First-principles data

compound, case, method, remark, 0/-1 CTL referenced to the VBM of amorphous In2O3 [eV]
V_O–N complex near the a-HfO2/a-In2O3 interface, "in the amorphous HfO2, 2.0 Å away from interface 1", TASK, one site in one model; a metastable level in HSE06; the same calculation in HSE06 missed its lab check, 1.17